Computed values

Compound, System, Method, Result
gaseous (CH2SiCl2)2⁺, "doublet, cation of: 1,1,3,3-tetrachloro-1,3-disilacyclobutane", ωB97X-D3(BJ), Si–Cl bond length 1.993 Å; minimum Si-C bond length 1.845 Å; largest silicon–carbon bond length 2.030 Å; C–H bond length 1.090 Å
gaseous Si2HCl5, name: pentachlorodisilane, ωB97X-D3(BJ), Si–Cl bond length 2.038 Å; Si–H bond length 1.473 Å; internuclear separation R(Si–Si) 2.313 Å